Simulation summary

Calculations on trigonal MoW3S2Se6 (P3m1) with HISS yield a calculated smallest direct gap of 1.063 eV.
With MACE-MPA-0 (machine-learned potential), we obtain for hexagonal AuLaSb (P63mc) a shear modulus (Hill average) of 24.80 GPa, a Young's modulus (Hill average) of 64.01 GPa, an elastic constant C11 of 99.06 GPa, an elastic constant C12 of 48.26 GPa, an elastic constant C13 of 34.50 GPa and an elastic constant C33 of 54.75 GPa.
With r²SCAN+D3(BJ)-ATM, we obtain for Rb2Ba2BiSb (P-4m2) a calculated band gap of 1.17 eV.
With HISS, we obtain for rhombohedral Ga7P6Sb (R3m) a mean electron mass of 0.31 electron masses.
Calculations on rhombohedral AlZnAsS (R3m) (ε_biax = -3.6% in the (0001) plane) with PBEsol+D3(BJ) yield an energy relative to the unstrained cell of 28.69 meV/atom and a mean in-plane stress, positive in tension of -6.343 GPa.
With PET-MAD-S 1.6 (machine-learned potential), we obtain for ZrTiCo2Cu2In2 (P-4m2) (+1.6% biaxial strain in the (110) plane, other dimensions held) a lowest optical phonon at the zone centre (negative if imaginary) of 48.22 cm⁻¹.
With HSE06, we obtain for orthorhombic Pt3Cs2Se4 (Fmmm) a highest zone-centre vibration of the computed cell of 240.8 cm⁻¹.
Calculations on monoclinic Ga2AuCu3Ca4 (Cm) (ε_biax = +1% in the (001) plane) with PBEsol (remark: without LO-TO splitting) yield a top optical phonon of 207 cm⁻¹.